Compound  Symmetry  System  Functional  Closest rhodium–selenium distance, charge state 0 [Å]  Magnitude of the Rh displacement from its lattice site for defect charge 0 [Å]
wurtzite CdSe  P63mc, hexagonal  Rh_Cd center  HSE06  2.52  0.02